Simulation summary

## AlSiO3 (P-31m)
AFQMC results
cohesive energy: 6.313 eV/atom

## davemaoite (monocalcium silicate) (Pm-3m, no. 221)
AFQMC results
cohesive energy: 6.093 eV/atom

## WZ aluminium arsenide
AFQMC results
cohesive energy: 3.901 eV/atom
expt.: AlAs (F-43m): cohesive energy = 178 kcal/mol

## full-Heusler Ba2AuSb
AFQMC results
cohesive energy: 3.588 eV/atom

## rhombohedral magnesium carbodiimide (MgCN2) (R-3m, no. 166)
AFQMC results
cohesive energy: 5.391 eV/atom

## trigonal CsNaPH (P3m1, no. 156)
AFQMC results
cohesive energy: 2.375 eV/atom

## trigonal GaSF (P3m1, no. 156)
AFQMC results
cohesive energy: 3.906 eV/atom

## monoclinic AsSeBr (P21/m, no. 11)
AFQMC results
cohesive energy: 2.605 eV/atom

## RbLi2BrCl2 (Immm)
AFQMC results
cohesive energy: 3.439 eV/atom

## monoclinic AuAlS2 (C2/m, no. 12)
AFQMC results
cohesive energy: 4.180 eV/atom

## sinoite (disilicon dinitride oxide)
AFQMC results
cohesive energy: 6.227 eV/atom

## rhombohedral TlO3Br (R3m, no. 160)
AFQMC results
cohesive energy: 2.617 eV/atom